Simulation summary

| Crystal | Symmetry | Theory | Theoretical density [g cm⁻³] | N(EF) [per eV per atom] |
|---|---|---|---|---|
| Rh₁₅Sm₂ | C2/m | PBE | 11.22 | 1.29 |